First-principles data

| crystal | space group | case | theory | remark | result |
|---|---|---|---|---|---|
| monoclinic hafnium oxide | - | substitutional Re impurity at the Hf site (ReHf), N↑ − N↓ equivalent to 0 μB at q = +3 and 1 μB at q = +2 | DD-r2SCAN | - | mass-weighted lattice relaxation ΔQ between the +3 and +2 charge states 2.02 amu^½ Å; maximum atomic displacement between charge states +3 and +2 0.13 Å |
| α-quartz silica | P3221, No. 154 | substitutional P impurity at the O site (PO), N↑ − N↓ equivalent to 2 μB at q = +1 and 1 μB at q = 0 | HISS | the spin is unsure | mass-weighted lattice relaxation ΔQ between the +1 and 0 charge states 2.92 amu^½ Å; maximum atomic displacement between charge states +1 and 0 0.25 Å |
| ordered Hf0.5Zr0.5O2 | Pc, No. 7 | substitutional Co impurity at the Hf site (CoHf), total magnetic moment 4 μB for q = +1 and 5 μB for q = 0, metastable configuration at q = +1 | DD-r2SCAN | the same atoms are lower as another defect; may be a broken-symmetry spin state | mass-weighted lattice relaxation ΔQ between the +1 and 0 charge states 3.25 amu^½ Å; maximum atomic displacement between charge states +1 and 0 0.16 Å |
| bixbyite indium oxide | - | substitutional S impurity at the O site (SO), N↑ − N↓ equivalent to 1 μB at q = +1 and 0 μB at q = 0 | HISS | one charge is never the lowest (negative U) | mass-weighted lattice relaxation ΔQ between the +1 and 0 charge states 3.62 amu^½ Å; maximum atomic displacement between charge states +1 and 0 0.37 Å |